We ran r2SCAN on the (100) surface of SrPtZn in P4/nmm (10.8 Å film) and found that its electronic DOS in a window of about ±0.2 eV centered on the Fermi energy is 0.345 states/eV per atom.

When a (11-20)-oriented surface of Ni2SeY2 in No. 166 (7.8 Å thick layer) is calculated with r2SCAN+rVV10, the net magnetic moment μ is 0.00 μ_B/atom.

We ran r2SCAN+D3(BJ)-ATM on an isolated sheet of Se8SnTaZr2 in No. 6 (1-layer-thick film) and found that its electronic DOS in a window of about ±0.2 eV centered on the Fermi energy is 0.250 states/eV per atom.

When a (0001)-oriented surface of Ag2Pt3 in No. 166 (11.7 Å thick layer) is calculated with HSE06, the electronic DOS in a window of about ±0.2 eV centered on the Fermi energy is 0.324 states/eV per atom.